r²SCAN gives ScGa₃ [No. 194] an interband part of Im ε(ω) at a photon energy of 3 eV of 23 and an interband part of Im ε(ω) at a photon energy of 5 eV of 9.2. r²SCAN gives YPdIn₆ [No. 123] a bandwidth of hyperbolic dispersion of 0.00 eV and an average imaginary part of the interband relative permittivity (800–2500 nm) of 48.